Computed values

With PBE, we obtain for trigonal ordered Sc$_{0.5}$In$_{0.5}$N [P3m1] an electron effective mass of 0.20 m_e.

Calculations on InScAlN3 [P3m1] with PBEsol yield an electron effective mass of 0.25 m_e.

With PBEsol, we obtain for Al5Sb4As [I-4] (remark: doubtful) an electron effective mass of 0.34 m_e.

With PBEsol, we obtain for rhombohedral MgZnSn$_2$O$_6$ [R3] an electron effective mass of 0.22 m_e.